{"formula": "m-phase HfO2(001) on an amorphous SiO2 layer", "case": "Hf atom (bonded to 5 O at 1.92 to 2.18 Å; 3.6 Å from the defect's centre; 1.2 Å into the monoclinic HfO2 from the interface) at an O vacancy (charge +2; 3.4 Å into the monoclinic HfO2 from the interface) in a stack", "xc": "PBEsol ΔSCF on HSE06 geometries", "remark": "atoms' shifts narrowly missed their lab check; one small model of the interface; atoms move off their sites; the defect has rebonded away from its first site; the frozen core made Hf's shifts 21% too large in test molecules", "Hf 4f binding energy shift with respect to the same atom without the defect [eV]": 1.12, "initial-state Hf 4f binding energy shift relative to the same atom in the defect-free structure [eV]": 1.13, "core-hole screening contribution to the Hf 4f shift with respect to the same atom in the absence of the defect [eV]": -0.01}
{"formula": "monoclinic HfO2", "sg": "P21/c", "case": "F on O's site next to S on O's site, charge -1, on the O site with 3 Hf at 2.04 to 2.14 Å, atom: Hf with 5 O at 2.12 to 2.21 Å, 1 F at 2.36 Å and 1 S at 2.36 Å, 2.2 Å from the defect", "xc": "HSE06 ΔSCF on r²SCAN geometries", "remark": "such values missed their lab check, which had only other elements; the frozen core may make Hf's shifts 10 to 20% too large", "Hf 4f core-level shift relative to the perfect crystal [eV]": -1.82}